DFT results

| crystal | theory | remark | length of the breaking Ru-O bond in the transition state [Å] | d<sub>TS</sub>(O-H), forming bond [Å] | magnitude of the imaginary frequency at the transition state in the rigid-slab approximation [cm-1] | net charge on the adsorbate at the saddle point (Bader partitioning) [e] | ZPE correction to E<sub>a</sub>,fwd [eV] |
|---|---|---|---|---|---|---|---|
| RuO(OH)* + H* → RuO* + H<sub>2</sub>O* on Ru(10-11) | rev-vdW-DF2 | the saddle is only one stage's, and another may be higher; DFT didn't follow the whole path | 2.02 | 1.38 | 1166 | -0.65 | -0.09 |